Computed values

With N12, we obtain for SrLaZn2Si2 (space group Pmma) (remark: doubtful: it includes the strain energy of another functional's geometry) an energy difference ΔE with respect to the P3̄m1 ordered configuration of 22.14 meV per atom. With DSH, we obtain for C₆H₂₂Br₄N₂Sn (space group P1̄) (on the lattice of C6H22Cl4N2Sn) a calculated minimum direct band gap of 6.843 eV. With r2SCAN meta-GGA, we obtain for Mg₂Fe₂Ge₂N (space group C2/m) (+0.5% biaxial strain in the (010) plane) a maximum first-shell N–neighbour separation r_max of 1.719 angstrom and a perpendicular strain ε⊥ along the (010) normal of -0.658 %. With GGA-PBEsol, we obtain for Ni₂GaS₄ (space group Fd3̄m) (remark: without LO-TO splitting) a top zone-centre optical mode of 370 1/cm.